Calculated properties

r²SCAN + Kubo-Greenwood on PBEsol geometries gives Ga randomly substituted for Mo in Mo (space group Im-3m) (12.0 per 100 lattice sites, atoms at rest, averaged over directions) a residual resistivity of 84.2 μΩ cm and a residual resistivity per defect concentration of 7.0 μΩ cm per % of sites. r²SCAN + Kubo-Greenwood on PBEsol geometries gives Mg randomly substituted for Cu in Cu (space group Fm-3m) (25.0 per 100 lattice sites, atoms at rest, averaged over directions) (remark: the lattice partly rebuilt itself on relaxing; a cell changed shape, which a film might not allow) a residual resistivity of 11.5 μΩ cm and a residual resistivity per defect concentration of 0.46 μΩ cm per % of sites. LDA + Kubo-Greenwood on PBEsol geometries predicts that randomly placed Pd atoms on Cu sites in CuAl2 (space group I4/mcm) (11.9 per 100 lattice sites, or 36% of the Cu sites, atoms at rest, averaged over directions) has a residual resistivity of 9.0 μΩ cm and a residual resistivity per defect concentration of 0.76 μΩ cm per % of sites.